the cubic scandium nitride (100)/trigonal cadmium metaarsenate (101̄0) heterojunction was studied in r2SCAN+rVV10 with HSE06 band edges, where its valence band lineup (ScN measured from CdAs₂O₆) equals 4.78 eV and its conduction band lineup (ScN measured from CdAs₂O₆) equals 1.48 eV.